{"formula": "intermetallic Hf5Pd3", "sg": "P4/mmm", "case": "at the lattice parameters of Hf5Ni3", "xc": "r2SCAN", "mean NN distance [Å]": 2.790, "avg. 1NN shell distance (Pd site) [Å]": 2.910}
{"formula": "Ga2Al2PAs3", "sg": "Amm2", "case": "at the lattice parameters of Ga2Al2PSb3", "xc": "r2SCAN", "mean NN distance [Å]": 2.568, "average of the 4 shortest interatomic distances from the As site [Å]": 2.605}
{"formula": "Sr3Y2O6 (strontium yttrium oxide)", "sg": "I4/mmm", "case": "at the lattice parameters of Sr3Sc2O6", "xc": "r2SCAN", "mean NN distance [Å]": 2.163, "average of the 5 shortest interatomic distances from the Y site [Å]": 2.091}
{"formula": "Mg3ZnSe3Te", "sg": "Pm", "case": "at the lattice parameters of Cd3ZnSe3Te", "xc": "r2SCAN", "mean NN distance [Å]": 2.592, "average of the 4 shortest interatomic distances from the Mg site [Å]": 2.674}
{"formula": "Cs2NaAsBr6", "sg": "Fm-3m", "case": "at the lattice parameters of Cs2NaInBr6", "xc": "HSE06", "mean NN distance [Å]": 2.949, "average of the 6 shortest interatomic distances from the As site [Å]": 2.649}
{"formula": "antifluorite Li2O", "case": "-4.5% (110) biaxial strain, out-of-plane dimension fixed", "xc": "PBEsol", "mean NN distance [Å]": 1.901, "shortest O–neighbor distance in the first coordination shell [Å]": 1.901, "maximum first-shell O–neighbour separation r_max [Å]": 1.952}
{"formula": "Sr2LaTaO6 (strontium lanthanum tantalum oxide)", "sg": "R-3", "case": "at the lattice parameters of Ca2LaTaO6", "xc": "HSE06", "mean NN distance [Å]": 2.100, "average of the 6 shortest interatomic distances from the Sr site [Å]": 2.599}
{"formula": "PbO2", "sg": "I41/amd", "case": "+3% biaxial strain in the (100) plane, other dimensions held", "xc": "r2SCAN", "mean NN distance [Å]": 2.186, "shortest Pb–neighbor distance in the first coordination shell [Å]": 2.181, "maximum first-shell Pb–neighbour separation r_max [Å]": 2.244}